First-principles data

HSE06 on r2SCAN geometries gives an H atom (of a hydroxyl; nearest O at 0.967 and 2.50 Å; its O has Zn at 2.06 Å (which has 4 O), Zn at 2.07 Å (4 O), In at 2.27 Å (5 O)) at an O vacancy holding two H (charge +2; as one H on metal and a hydroxyl; the missing O was bonded to 3 In and 1 Zn; nearest metals In at 2.1 Å, In at 2.1 Å, Zn at 2.5 Å, In at 2.6 Å and Zn at 3.2 Å) in amorphous In-Ga-Zn oxide (In:Ga:Zn = 2:1:3) (remark: such values missed their lab check, which had only other elements; a learned potential made the glass) a nuclear quadrupole coupling constant C_Q of ²H of 0.302 MHz and a quadrupole asymmetry parameter η of 0.01.

r2SCAN+rVV10 predicts that vanadium on In's site in free-standing monolayer InSe (remark: not checked against measurements) has an E_f^0 (bcc V and solid In references) of 0.79 eV.

rev-vdW-DF2 gives a 3-atom Zn cluster on Si(100)-(2×1), with one H on each dimer atom (unreacted with the surface) (remark: the same calculation in r2SCAN+rVV10 missed its lab check) a relative energy of the upright or heaped isomer with respect to the flat-lying isomer of -0.19 eV.

G0W0@ωB97X-D3(BJ)//ωB97X-D3(BJ) gives gaseous CoCl2(NH2) (name: amidodichlorocobalt) (remark: not checked against measurements) a binding energy of occupied level 1, counted from the highest, with levels of like energy grouped of 10.9 eV, a binding energy of occupied level 2, counted from the highest, with levels of like energy grouped of 11.2 eV, a binding energy of occupied level 3, counted from the highest, with levels of like energy grouped of 11.2 eV, a binding energy of occupied level 4, counted from the highest, with levels of like energy grouped of 11.3 eV, a binding energy of occupied level 5, counted from the highest, with levels of like energy grouped of 11.4 eV and a binding energy of occupied level 6, counted from the highest, with levels of like energy grouped of 11.4 eV.